Calculated properties

At the PBEsol level, Si2CGe in Cm (+1.2% shear strain between [010] and [001]) shows an average nearest-neighbor distance of 2.026 Å, a distance from carbon to the closest atom in its first coordination shell of 1.904 Å and a distance from carbon to the furthest atom in its first coordination sphere of 1.996 Å.
According to PBEsol, Ga2 N1 P1 in P3m1 has an average volume per atom of 15.5 Å³/atom.
According to PBEsol, Ti3Cu3Ga2B in Amm2 has a calculated density of 6.746 g/cm³, an average nearest-neighbor distance of 2.379 Å, a unit-cell parameter a of 2.967 Å, a lattice constant b of 11.96 Å, a c lattice constant of 6.721 Å and a Cu-site bond distance averaged over the first neighbor shell of 2.435 Å.
According to GFN1-xTB (tight binding), ordered Sn0.2Si0.8C in P3m1 ((0001) plane strained biaxially by +1.6%, remaining dimensions unchanged) has a calculated E_gap of 2.09 eV.
According to r2SCAN, a sheet of hafnium disulfide (at the lattice parameters of PtS2) has a conduction band minimum below the vacuum level of 5.17 eV.
According to r2SCAN, In2 Ni1 in I4/mcm (remark: doubtful: it includes the strain energy of another functional's geometry) has a formation energy per atom of -0.14 eV atom⁻¹.
According to MACE-MPA-0 (machine-learned potential), Hf4 Hg3 O12 Sn1 in Im-3 has a softest optical mode frequency at q = 0 (negative if unstable) of -99.90 cm⁻¹.
At the LDA level, O4 Ti1 V1 in I-4m2 (uniaxially strained by -3.6% along [001]) shows a magnetization M of 0.15 Bohr magnetons per atom.
At the LDA level, α′-Ag3In in Pm-3m shows a ⟨v_F⟩ of 12.15 10⁵ m/s.
According to PBE, MoCoNiCu in I-4m2 has a calculated E_gap of 0.00 eV.
At the HSE06@PBE level, Ga3 In1 S1 Se3 in P3m1 ((0001) in-plane biaxial strain of +2%) shows a calculated E_gap of 0.93 eV.
According to MACE-MPA-0 (machine-learned potential), C5 Ti4 W1 in R-3m ((0001) in-plane biaxial strain of -0.8%) has a strain energy E_s of 2.442 meV atom⁻¹ and an average in-plane stress (tensile positive) of -4.864 GPa.
According to PBE0@PBE, Na2H2SbI in Pm has a calculated minimum direct energy gap of 2.246 eV.
At the HSE06 level, a sheet of vanadium(III) bromide shows a calculated E_gap of 2.30 eV.
According to PBE, Ge1 Pd1 Ru1 in P4/nmm has a formation energy per atom of -0.11 eV atom⁻¹.
According to PBEsol, cubic barium titanate in Pm-3m has an electron effective mass of 0.57 m₀. In the lab, BaTiO3 (P4mm) shows an electron mass of 6.5 m_e (n-type).